Computed values

HSE06 (partly with r2SCAN force constants) + T-matrix and Boltzmann transport gives nitrogen incorporated on the oxygen sublattice in monoclinic ZrO2 (threefold-coordinated O site, -1 charge state, free-carrier scattering neglected, defect concentration 1×10²⁰ cm⁻³) (remark: the same calculation in r2SCAN missed its lab check on dopants that give free carriers; the defect's scattering is probably a little low; the host's anharmonic force constants fit less well than usual) an average phonon-defect scattering rate at 1.5 THz of 0.17 ns⁻¹, an average phonon-defect scattering rate at 2 THz of 0.53 ns⁻¹, an average phonon-defect scattering rate at 3 THz of 4.1 ns⁻¹, an average phonon-defect scattering rate at 4 THz of 21 ns⁻¹, an average phonon-defect scattering rate at 6 THz of 17 ns⁻¹ and an average phonon-defect scattering rate at 8 THz of 20 ns⁻¹.
transition-state theory with Eckart tunneling on ωB97M-V//ωB97X-D3(BJ) gives MoO2Br2 + Al(C2H5)3 → MoO2(C2H5)Br + Al(C2H5)2Br (gas-phase ligand exchange) (remark: not checked against measurements; overstated, as the saddle lies below the reactants) a log10 k at 100 °C (high-pressure limit, k in cm³ molecule⁻¹ s⁻¹) of -12.0, a log10 k at 200 °C (high-pressure limit, k in cm³ molecule⁻¹ s⁻¹) of -12.9, a log10 k at 300 °C (high-pressure limit, k in cm³ molecule⁻¹ s⁻¹) of -13.5 and a log10 k at 400 °C (high-pressure limit, k in cm³ molecule⁻¹ s⁻¹) of -13.9.
CCSD(T)//ωB97X-D3(BJ) predicts that the process e⁻ + RuO2(OH) → RuO2⁻ + OH (DEA, gas phase) (remark: not checked against measurements; some of this molecule's thresholds have a large triples correction) has a thermodynamic threshold energy at 0 K of 1.03 eV.
ωB97M-V with measured sublimation enthalpies gives the reaction Rh(MeCp)(chd)(g) → Rh(s) + cyclo[C(CH2)CHCHCHCH](g) + C6H6(g) + 3/2 H2(g) (chd: 1,3-cyclohexadiene) (remark: this method missed its lab check) a 298 K reaction enthalpy of 0.63 eV.
rev-vdW-DF2 gives the splitting of surface-bound CNH into surface-bound CN and one hydrogen adatom on the molybdenum/silicon-terminated (110) face of tetragonal MoSi2 a N-H separation at the saddle point for the dissociating bond of 1.46 Å, a magnitude of the TS imaginary frequency with the slab atoms held fixed of 964 1/cm, a net adsorbate charge at the transition state from Bader analysis of -1.07 e and a zero-point energy contribution to the forward activation barrier of -0.17 eV.
scalar-relativistic CCSD(T) gives a two-atom system of uncharged Nb and Bi in free space (unrestricted formalism, lowest electronic state obtained) (remark: unlike r2SCAN's) a 2M_S at R = 1.3 Å of 0.00.
r2SCAN meta-GGA gives an O atom (bonded to 1 In and 3 Zn; 3.53 Å from the defect) at an O vacancy (charge +2; the missing O was bonded to 2 In, 1 Ga and 1 Zn; nearest metals In at 2.0 Å, Zn at 2.1 Å, Ga at 2.3 Å, In at 2.8 Å and In at 2.8 Å) in InGaZnO4 (amorphous, quench rate = 3 K/ps) (remark: such values missed their lab check; a learned potential made the glass; includes a lasting rearrangement of the glass) a ¹⁷O quadrupolar coupling constant C_Q of -2.74 MHz and an electric field gradient asymmetry parameter of 0.42.
RPBE ΔSCF on r2SCAN+rVV10 geometries gives a C atom (bonded to 2 H and 2 C; one of 2 alike) of intact adsorbed butanal on bare Ru(0001) (coverage 0.99 per nm²) (remark: not checked against measurements) a core-level C 1s binding-energy shift (relative to C bonded to 2 H and 2 C in gaseous butanal, 1.50 and 1.52 Å from its heavy neighbours, after adding the adsorbate-free surface's work function) of -1.49 eV.
RPBE//rev-vdW-DF2 predicts that CH adlayer on the Al-terminated θ-CuAl2(001) surface (simulation cell of 1.46 nm² in the surface plane) (remark: not checked against measurements) has an E_f per adsorbate at 0.7 nm⁻² (average, referenced to CH4(g) and H2(g)) of 0.98 eV.
PBEsol on r2SCAN geometries gives glide on (01-11) with slip vector 1/3[2-1-10] in MoP (space group P-6m2, No. 187) (remark: not checked against measurements) an unstable SFE with both in-plane and out-of-plane relaxation of 2031 mJ/m².
DFT-LDA gives orthorhombic Pca2₁ HfO2 (+1% biaxially strained (111) film, homogeneous polarization reversal along the T-phase path) (remark: not checked against measurements) a transition-state energy for polarization switching, relative to the initial polar state of 74.9 meV per formula unit and a half of the polarisation reversal 2P_s along the c-axis of 54.6 μC cm⁻².
PBE0-D3(BJ)//ωB97X-D3(BJ) predicts that the reaction CoI(CO)(g) + e⁻ → CoI⁻(g) + CO⁺(g) + e⁻ (remark: not checked against measurements; a ground state's spin is unsure) has a thermodynamic threshold energy at 0 K of 14.32 eV.
harmonic transition-state theory on rev-vdW-DF2 predicts that the reaction cyclo[C(CHCH)CHCHCHCHCH]* + O* → cyclo[C(CHCH)CCHCHCHCH]* + OH* on Mo(321) (remark: this method missed its lab check on barriers; the barrier may be too low, as DFT didn't follow the whole path; a lower minimum lies just before the saddle) has a log10 of the forward rate constant in s⁻¹ at 200 °C, per site at unit coverages of -0.8, a log10 of the forward rate constant in s⁻¹ at 300 °C, per site at unit coverages of 1.6 and a log10 of the forward rate constant in s⁻¹ at 400 °C, per site at unit coverages of 3.3.
r2SCAN meta-GGA predicts that lead incorporated on the silicon sublattice in α-quartz SiO2 has an unpaired-spin count for q = +1 of 1, an unpaired-spin count for q = 0 of 0.0, an unpaired-spin count for q = -1 of 1, an unpaired-spin count for q = -2 of 0.0 and a local magnetic moment on the Pb atom in charge state -1, within its PAW sphere of 0.24 μ_B.
HSE06 hybrid DFT predicts that V_O + F near the interface of a-HfO2 on a-In2O3 (a-In2O3 side of interface 1, d = 1.3 Å) (remark: one site in one model; a nearby site is lower; a lower state of another sort isn't counted; a lower structure may be missing; not checked against measurements) has a dissociation energy for release of a free F atom, E_F = E_VBM of a-In2O3 of 2.28 eV, a fluorine binding energy (positive when bound, relative to the free atom) for a midgap Fermi level in amorphous In2O3 of 3.30 eV and an energy released on binding a free F atom, with the Fermi level at the conduction-band minimum of amorphous In2O3 of 4.32 eV.
PBEsol (partly with r2SCAN force constants) + T-matrix and Boltzmann transport predicts that interstitial Li in zinc-blende GaAs (space group F-43m) (charge +1, no free-carrier scattering) (remark: the same calculation in r2SCAN missed its lab check on dopants that give free carriers; the defect's scattering is probably a little low) has a number density of defects degrading the 300 K lattice thermal conductivity by 10% of 6.1e+19 cm⁻³.
LDA on r2SCAN+rVV10 geometries gives a freestanding (11-20)-oriented film of wurtzite ZnO (P63mc, 10 cation layers thick) (surface loading of 3 H2O for every 29 Å² of each face) (remark: not checked against measurements) an energy relative to bulk wurtzite (P63mc) and isolated H2O at 0 K of -198.6 meV per cation.
LC-ωPBE + transition-state theory with a kT/h prefactor predicts that a near-interface Si dangling-bond defect backed by one N and two C at nitrided SiO2 on 4H-SiC(11-20) (0.6 Å into the 4H-SiC from interface 2, total charge 0, reaction: Si• + NH3 → Si-NH2 + H) (remark: one path at one site in one model; the bonds that change differ from those named; an end point may not be fully relaxed; not checked against measurements) has a log10 of the ZPE-corrected forward rate constant in s⁻¹ at 125 °C of -5.7, a log10 of the ZPE-corrected forward rate constant in s⁻¹ at 400 °C of 2.2, a log10 k_−1 (k_−1 in s⁻¹, reverse step, ZPE-corrected) at 125 °C of 2.8 and a log10 k_−1 (k_−1 in s⁻¹, reverse step, ZPE-corrected) at 400 °C of 7.1.
HSE06-D3(BJ)//r2SCAN+rVV10 predicts that the etch step (*Si)2(*SiH)SiH + Cl2(g) → (*Si)(*SiH)SiHCl + *SiCl (Cl2 breaking the Si-Si back bond) on Si(100)-(2×1), with one H on each dimer atom (1.18 nm² cell) (remark: not checked against measurements; other bonds change too) has a reaction energy with the separated reactants as the zero of energy of -2.13 eV.
transition-state theory on rev-vdW-DF2 gives a single Pb atom adsorbed on monolayer MoS2 (remark: the same calculation in r2SCAN+rVV10 missed its lab check on barriers; the prefactor is assumed, and may be tenfold off; only a scale, as the barrier is under 3 kT) a single-path hopping rate in the most favourable direction at 250 °C of 6.5e+11 s⁻¹ and a single-path hopping rate in the most favourable direction at 400 °C of 1.6e+12 s⁻¹.
PBEsol + Boltzmann transport with a constant mean free path predicts that CaPtSi (space group P213, No. 198) (r2SCAN-optimized geometry) (remark: the same calculation in r2SCAN missed its lab check) has a Hall carrier density at 295 K from the absolute value of the average Hall coefficient of 0.707 ×10²² cm⁻³ and a Hall-effect mobility at 295 K per nm of carrier mean free path of 2.38 cm²/(V s).
HSE06 + Boltzmann transport with a constant mean free path gives Mg3Sn (space group P63/mmc) (r2SCAN structure) (remark: not checked against measurements) a transverse Lorentz-force magnetoresistance Δρ/ρ (mean over three axes, B × MFP = 100 T nm) of 2.9 %, a transverse Lorentz-force magnetoresistance Δρ/ρ (mean over three axes, B × MFP = 1000 T nm) of 78 %, a longitudinal orbital MR ratio [ρ(B) − ρ(0)]/ρ(0) at Bℓ = 100 T nm, three-axis mean of 1.4 % and a longitudinal orbital MR ratio [ρ(B) − ρ(0)]/ρ(0) at Bℓ = 1000 T nm, three-axis mean of 25 %.
r2SCAN meta-GGA gives an O atom (bonded to 1 In and 2 Ga; 2.81 Å from the defect) at interstitial H (charge -1; as H on metal; nearest metals Zn at 1.6 Å, Zn at 1.7 Å, Zn at 2.9 Å, Ga at 3.2 Å and In at 3.5 Å) in a-InGaZnO (In:Ga:Zn = 1:1:4) (remark: not checked against measurements; a learned potential made the glass; usually not the lowest form at this charge; includes a lasting rearrangement of the glass; without the cell's charged background, about 0.2 eV higher per unit of positive charge; with the core hole its sign may differ) an initial-state contribution to the O 1s binding energy shift from the average over O atoms in the defect-free film of -0.01 eV and an initial-state oxygen 1s core-electron binding energy minus that of the same atom without the defect of 0.10 eV.
RPBE on r2SCAN geometries gives Cd substituting for Hf at the I2 intrinsic stacking fault on (0001) in Hf (space group P63/mmc, No. 194) (remark: not checked against measurements) a segregation energy at the site closest to the fault plane (negative = bound) of -0.305 eV.
PBEsol ΔSCF on r2SCAN+rVV10 geometries predicts that a surface O atom (bonded to H and Al, and to Al of the adsorbate; 0.1 Å below the adsorbate-free surface's top heavy atom) beside intact adsorbed AlCl3 on a-Al2O3 (7.2 OH/nm²) (at a coverage of 0.90/nm²) (remark: its lab check passed, but had no case like this; one small patch, and a learned potential made the glass; the surface is metastable, as it has a lower form; a bond of the surface opens) has a binding energy E_b of the oxygen 1s level with respect to the vacuum level of the surface without adsorbates (calibrated to one measured line) of 538.29 eV and a ΔE_B(O 1s) relative to the substrate line of 2.25 eV.
HISS gives a hydrogen interstitial defect in HfSiO4 (space group I41/amd, No. 141) (total magnetic moment 1 μB for q = 0 and 0 μB for q = -1) (remark: one charge is never the lowest (negative U); one vibration describes it poorly; such barriers missed their lab check, and real ones can be far lower) an E_b,n (classical, CC diagram, q = 0 before capture) of 0.14 eV, a non-radiative electron-capture barrier by Marcus theory, starting from charge state 0 of 0.22 eV, a classical barrier for hole capture at charge state -1 (configuration-coordinate diagram) of 0.93 eV and a Marcus activation energy for hole capture by the defect in charge state -1 of 0.23 eV.
rev-vdW-DF2 on r2SCAN+rVV10 geometries predicts that the reaction Si-O + HCl → Si-Cl + H-O of one molecule with one Si-O bond in organosilica glass (SiCOH) with Si:CH3 = 3:2 (model composition Si27C18O45H54) (attack on Si bonded to 4 O, cleaving one typical 1.62 Å bond to O that bridges 2 Si at 139°) (remark: the same calculation in r2SCAN+rVV10 missed its lab check on reaction energies; the glass is a bond-switching model) has an energy change on reaction, starting from the free gas and the gas-free glass (negative when favoured) of 0.39 eV.
scalar-relativistic PBE0 gives an isolated pair of neutral Br and Re atoms (lowest electronic state found, relative to the separate atoms) (remark: not checked against measurements; lacks spin-orbit coupling, which matters here) an interatomic potential at 1.1 Å of 134.2 eV, an interatomic potential at 1.2 Å of 85.15 eV, an interatomic potential at 1.3 Å of 54.20 eV, an interatomic potential at 1.4 Å of 34.38 eV, an interatomic potential at 1.5 Å of 21.44 eV and an interatomic potential at 1.6 Å of 12.50 eV.
DFT (PBEsol) predicts that Si3N4 (space group P63/m) (β-Si3N4-type structure, in compression along [10-10], other stresses relaxed) (remark: not checked against measurements) has an ideal strength in compression (first peak of true stress vs. strain) of 25.4 GPa and an engineering compressive strain at the ideal compressive strength of 11 %.
r2SCAN-D4/SMD//B3LYP-D4 with no outer waters gives the aqueous conversion of [Fe(NO2)(H2O)5]²⁺ (pentagonal bipyramidal, sextet, ligand bound by 2 O) to [Fe(NO2)(H2O)5]²⁺ (octahedral, sextet, ligand bound by 1 N) (ligand, in any protonation state: nitrite) (remark: not checked against measurements) a ΔG° at 25 °C of 10.9 kJ/mol.
PBE0-D3(BJ)//ωB97X-D3(BJ) predicts that the gas-phase dissociation SnCl3(SMe) → SnCl2(SMe) + Cl (remark: not checked against measurements) has a bond dissociation energy D_0 of 3.49 eV.
transition-state theory on ωB97M-V//PBE0-D3(BJ) predicts that the gas-phase reaction HfBr4 + NH3 → HfBr3(NH2) + HBr (remark: not checked against measurements; the barrier from the reactants' complex may be much higher) has a common logarithm of the pseudo-unimolecular rate constant in s⁻¹ at 200 °C with the co-reactant at 100 Pa of -5.0, a common logarithm of the pseudo-unimolecular rate constant in s⁻¹ at 300 °C with the co-reactant at 100 Pa of -3.5 and a common logarithm of the pseudo-unimolecular rate constant in s⁻¹ at 400 °C with the co-reactant at 100 Pa of -2.5.